First-principles data

Crystal, Method, Remark, Result
"BaNiO3(10-10)/SrMg2Sb2(10-11) heterojunction, fit 2", r2SCAN+rVV10 with HSE06 band edges, -, barrier height for holes going from BaNiO3 to SrMg2Sb2 -2.88 eV; barrier height for electrons going from SrMg2Sb2 to BaNiO3 -0.980 eV
AlGaN (Al content 31.25%)/In0.0625Al0.4375Ga0.5N heterostructure (substrate: GaN(0001)), HSE06 + SOC, -, barrier height for electrons going from Al0.3125Ga0.6875N to In0.0625Al0.4375Ga0.5N -0.0217 eV; calculated band gap Eg of Al0.3125Ga0.6875N 3.80 eV; calculated band gap Eg of In0.0625Al0.4375Ga0.5N 3.83 eV
"ZrH2(101) on a ScAl3C3(0001) substrate, fit 2", r2SCAN+rVV10, -, closest atomic contact across the interface 2.30 Å; interfacial dipole 1.77 eV
Ni3S2(10-11) on an AlP(110) substrate, r2SCAN+rVV10, -, closest atomic contact across the interface 2.28 Å; interfacial dipole 0.0456 eV
InAlP (In content 6.25%)/GaP heterostructure (substrate: Al0.5625Ga0.4375P(001)), HSE06 + SOC, -, barrier height for electrons going from In0.0625Al0.9375P to GaP 0.523 eV; barrier height for holes going from In0.0625Al0.9375P to GaP -0.523 eV; calculated band gap Eg of In0.0625Al0.9375P 2.18 eV; calculated band gap Eg of GaP 2.18 eV
Cs2PtCl6(111)/hexagonal MoTe2(0001) heterojunction, r2SCAN+rVV10 with HSE06 band edges, -, barrier height for holes going from Cs2PtCl6 to MoTe2 -2.32 eV; barrier height for electrons going from MoTe2 to Cs2PtCl6 -0.375 eV
"R-3m Ba3Nb2O8(01-15) on P63/mmc WSe2(0001), fit 2", r2SCAN+rVV10 with HSE06 band edges, -, barrier height for holes going from Ba3Nb2O8 to WSe2 -2.26 eV; barrier height for electrons going from WSe2 to Ba3Nb2O8 2.52 eV
Pr2O2Te(103) on a BaSnO3(110) substrate, r2SCAN+rVV10, -, work of separation 1.54 J/m2; closest atomic contact across the interface 2.11 Å; interfacial dipole -0.564 eV
"DyH2(111) on a Ru(0001) substrate, fit 2", r2SCAN+rVV10, -, work of separation 2.98 J/m2; closest atomic contact across the interface 1.76 Å; CPD -2.20 eV
Ir(111) on a Zr2InN(0001) substrate, r2SCAN+rVV10, -, work of separation 6.40 J/m2; closest atomic contact across the interface 2.55 Å; CPD 0.936 eV
IrGe(001) on a hexagonal BN(0001) substrate, r2SCAN+rVV10, this method failed a lab check: work of separation, work of separation 0.411 J/m2
"I4/mmm Ba2ZrS4(001) on Fd-3m Si(100), fit 3", r2SCAN+rVV10 with HSE06 band edges, -, barrier height for holes going from Ba2ZrS4 to Si -1.60 eV; barrier height for electrons going from Si to Ba2ZrS4 -1.35 eV